DFT results

CaZn$_5$Te$_6$ (space group P-31m, trigonal) by PET-OMat-S (machine-learned potential) (remark: doubtful: the cell and its end members may not have kept one structure) → energy of mixing ΔE$_{mix}$ (reference states: CaTe and ZnTe, both in space group P63/mmc) 39.58 meV atom⁻¹